Computed values

[DFT-LDA] Rh in Fm-3m, at 12 GPa: density of states within about 0.2 eV of the Fermi energy = 1.150 states/eV per atom, avg. Fermi velocity vF = 6.722 10⁵ m/s
[PBE0@PBE] 10H-zinc monosulfide in No. 186, -1.5% uniaxial strain parallel to [11-20]: calculated direct gap Eg,dir = 4.053 eV; vs experimental value: unstrained ZnS (sphalerite, F-43m): band gap 3.6 eV
[DFT-LDA] GeBi3SbS7 in No. 156: E_f = -0.36 eV per atom
[PBE+D3(BJ)] NbSTe in No. 187, shear strain of +1.2% between the [1-100] and [0001] directions: density of states within about 0.2 eV of the Fermi energy = 1.159 states/eV per atom, strain energy = 0.134 meV/atom, shear stress = 0.163 GPa
[DFT (PBEsol)] ordered NiGe0.5Si0.5 in No. 26, -1.2% isotropic strain within the (001) plane: a-axis length = 3.387 angstrom, unit cell dimension b = 5.561 angstrom, unit-cell parameter c = 5.259 angstrom, D_calc = 7.314 g/cm3, average nearest-neighbor distance = 2.292 angstrom, smallest first-neighbour distance of nickel = 2.268 angstrom
[DFT (PBE)] K2OsH5Br in I4mm (remark: not the ground state): magnetization M = 0.22 μ_B/atom
[DFT-LDA] Cu3TeS3Cl in R3m, +0.5% biaxial strain in the (11-20) plane: harmonic mean of the directional hole effective masses = 0.877 m₀
[PET-MAD-S 1.6 (machine-learned potential)] Al4C2Ge in R3m: stiffness matrix element C11 = 191.7 GPa, stiffness matrix element C12 = 70.36 GPa, stiffness matrix element C13 = 58.56 GPa, stiffness matrix element C33 = 174.3 GPa, stiffness matrix element C44 = -5.75 GPa
[DFT (PBE)] AuCrV2 in No. 123: density of states within about 0.2 eV of the Fermi energy = 1.060 states/eV per atom, avg. Fermi velocity vF = 2.684 10⁵ m/s
[DFT (PBEsol)] NbTaO5 in No. 6, [100] axis strained by +2%, remaining dimensions unchanged: strain energy = 5.232 meV/atom, uniaxial stress (tension positive) = 6.287 GPa
[GFN1-xTB (tight binding)] ordered Sn0.5Ge0.5 in No. 186, (11-20) plane strained biaxially by +2.4%, remaining dimensions unchanged (remark: without LO-TO splitting): top zone-centre optical mode = 223 cm^-1
[PET-OMat-S (machine-learned potential)] Ni2WTi in No. 123: Hill-averaged shear modulus GH = 70.03 GPa, Hill Young's modulus EH = 187.2 GPa, stiffness matrix element C11 = 315.4 GPa, stiffness matrix element C12 = 132.9 GPa, stiffness matrix element C13 = 136.4 GPa, stiffness matrix element C33 = 280.6 GPa
[MACE-MPA-0 (machine-learned potential)] VTaN2 in No. 44: frequency of the lowest Γ-point optical mode (negative values denote imaginary frequencies) = 121.3 cm^-1
[revPBE+D3(BJ)] Ga3As2Sb in No. 44: frequency of the lowest Γ-point optical mode (negative values denote imaginary frequencies) = 56.97 cm^-1
[DFT (PBE)] LiBeP in P4/nmm: a-axis length = 3.605 angstrom, unit-cell parameter c = 5.994 angstrom, D_calc = 2.000 g/cm3, average nearest-neighbor distance = 2.344 angstrom, smallest first-neighbour distance of phosphorus = 2.228 angstrom, first-shell P bond distance (max.) = 2.228 angstrom; vs experimental value: a = 3.617, c = 6.032 Å (anti-PbFCl type), density 1.98 g/cm³ (anti-PbFCl type)
[DFT-LDA] MoWO6 in P4/mmm, +0.5% biaxial strain in the (001) plane: cell volume per atom = 13.6 Å³ per atom